DFT results

Crystal & Space group & System & Method & Remark & Result \\
\hline
ordered Zr$_{0.5}$Ti$_{1.5}$Fe & P4/mmm, No. 123 & - & r2SCAN & - & bandwidth of spin-wave excitations 470 meV \\
CdGeP$_2$ chalcopyrite & - & phosphorus self-interstitial, at the chemical potential limit most favorable to the defect & r2SCAN with HSE06 band edges & - & formation energy E$_f$ of the defect with charge +2 for a Fermi level at the top of the valence band 2.06 eV \\
Sr$_2$Ca$_5$Ni$_2$ & Cmce, No. 64 & - & r2SCAN & - & Ni quadrupolar coupling constant C$_Q$ (absolute value) 2.75 MHz; highest ν$_{NQR}$(Ni) 1.39 MHz \\
Sc$_4$PdIn$_3$ & P4/mmm, No. 123 & - & r2SCAN & - & maximum magnon velocity 27 km/s \\
SrCa$_2$Au & Pnma, No. 62 & - & r2SCAN & - & electric field gradient V$_{zz}$ at Sr -4.44 ×10²¹ V/m²; quadrupole asymmetry parameter for strontium 0.85; Sr quadrupolar coupling constant C$_Q$ (absolute value) 32.8 MHz; highest ν$_{NQR}$(Sr) 5.12 MHz; electric field gradient V$_{zz}$ at Ca 1.98 ×10²¹ V/m²; quadrupole asymmetry parameter for calcium 0.47 \\
LaSc & Cmcm & - & r2SCAN & - & Sc quadrupolar coupling constant C$_Q$ (absolute value) 3.94 MHz; highest ν$_{NQR}$(Sc) 0.788 MHz \\
CsTa3O6(SeO3)2 & P-3m1 & Ba on Cs's site, in the growth that favours it most & r2SCAN with HSE06 band edges & further charges may be stable & ΔH$_f$ (E$_F$ = E$_{VBM}$ + E$_g$/2) 0.07 eV \\
antifluorite Mg2Sn & Fm-3m & interstitial H & HSE06 & further charges may be stable & transition level ε(1-/1+) measured from the VBM 0.06 eV; transition level ε(1-/1+) measured down from the CBM 0.13 eV \\